β-Si3N4 (P63/m), Ge on N's site, charge 0, spin 1/2, on the N site with 3 Si at a mean 1.73 Å, about C3h symmetry, nucleus: Si with 3 N at 1.71 to 1.73 Å and 1 Ge at 2.14 Å, 2.14 Å from the atom with the most spin, mean of 3 alike by DD-PBE0 on HSE06 geometries (remark: this charge is never the stable one; the isotropic part lacks core polarization) => isotropic ²⁹Si hyperfine coupling a 32.1 MHz, axial ²⁹Si hyperfine coupling b (A∥ = a + 2b) 1.79 MHz
α-quartz SiO2 (P3221), Pt(i) defect, charge +1, spin 1/2, about C2 symmetry, nucleus: Si with 4 O at 1.60 to 1.64 Å, 3.28 Å from the atom with the most spin, mean of 2 alike by DD-PBE0 on HSE06 geometries (remark: the isotropic part lacks core polarization) => isotropic ²⁹Si hyperfine coupling a 2.08 MHz, axial ²⁹Si hyperfine coupling b (A∥ = a + 2b) -0.35 MHz
diamond cubic Si, Ge(Si)–N(i) pair, charge 0, spin 1/2, about Cs symmetry, nucleus: Si with 4 Si at 2.36 to 2.45 Å, 5.67 Å from the atom with the most spin by HSE06 (remark: the isotropic part lacks core polarization) => isotropic ²⁹Si hyperfine coupling a -86.8 MHz, axial ²⁹Si hyperfine coupling b (A∥ = a + 2b) -6.36 MHz
orthorhombic Si2N2O (Cmc21), N(O)–V(O) pair, charge 0, spin 1/2, about Cs symmetry, nucleus: Si with 1 O at 1.63 Å and 3 N at 1.72 Å, 4.16 Å from the atom with the most spin, mean of 2 alike by DD-PBE0 on HSE06 geometries (remark: the isotropic part lacks core polarization) => isotropic ²⁹Si hyperfine coupling a -6.04 MHz, axial ²⁹Si hyperfine coupling b (A∥ = a + 2b) -0.79 MHz
4H-SiC, Fe(Si) defect, 4H polytype, charge +2, spin 1, on the hexagonal site of Si, about C3v symmetry, nucleus: Si with 4 C at 1.87 to 1.93 Å, 3.11 Å from the atom with the most spin, mean of 3 alike by r2SCAN on HSE06 geometries (remark: may be spin-contaminated; the isotropic part lacks core polarization) => isotropic ²⁹Si hyperfine coupling a -7.11 MHz, axial ²⁹Si hyperfine coupling b (A∥ = a + 2b) -1.39 MHz
zinc-blende SiGe (F-43m), vacancy of Ge next to a vacancy of Si, an ordered alloy, charge +1, spin 1/2, about Cs symmetry, nucleus: Si with 4 Ge at 2.39 to 2.42 Å, 3.94 Å from the atom with the most spin, mean of 2 alike by PBEsol on HSE06 geometries (remark: the isotropic part lacks core polarization) => isotropic ²⁹Si hyperfine coupling a -14.9 MHz, axial ²⁹Si hyperfine coupling b (A∥ = a + 2b) -2.20 MHz
alpha-Al2O3 (R-3c), Si on Al's site next to a vacancy of Al, charge 0, spin 1, about C1 symmetry, nucleus: Si with 6 O at 1.75 to 1.88 Å, part of the defect, 3.8 Å from the atom with the most spin by DD-PBE0 on HSE06 geometries (remark: the isotropic part lacks core polarization) => isotropic ²⁹Si hyperfine coupling a 0.32 MHz, axial ²⁹Si hyperfine coupling b (A∥ = a + 2b) -0.19 MHz